First-principles data

m-ZrO2(-111) surface, modified from bare by replacing O with 2 F (10.5 nm⁻²), recoil ejection of ZrF from the surface, kick along the outward normal to the group ZrF as a whole with ligands that it shared with its neighbours, which has 3 Zr-O, 4 Zr-F and 1 F-Zr bonds to the surface and whose Zr lies 4.33 Å below the highest atom, 1.33 nm² cell at 0 K by r2SCAN molecular dynamics (remark: not checked against measurements) → outward translational energy of desorbed ZrF2O (estimated, 21.13 eV recoil) 2.75 eV, outward translational energy of desorbed ZrF2O (estimated, 23.82 eV recoil) 5.86 eV, outward translational energy of desorbed ZrF2O (estimated, 30.27 eV recoil) 12.09 eV